Simulation summary

- amorphous InGaZnO₄ surface with 6.9 OH groups per nm², band of the O-H stretch of hydrogen-bonded OH bonded to Ga (one mode per cell) at the reacting site after the step O-H* + O-AlMe2* → (O)2AlMe* + CH4 (earlier: AlMe3 monomer binds at O-H and loses Me as CH4), 1.2 nm² cell: r²SCAN+rVV10 (remark: one small patch, and a learned potential made the glass; the product may have lower forms) mean length of the bonds involved in the stretch 0.969 Å, length of the H···O hydrogen bond 2.18 Å